Within r²SCAN, spinel MnSc2S4 (T = 300 K) is found to have a heat-carrier mean free path (median) of 120 nm, a median phonon group velocity (heat-carrying modes) of 3.0 km s⁻¹ and a median τph (heat carriers) of 29 ps.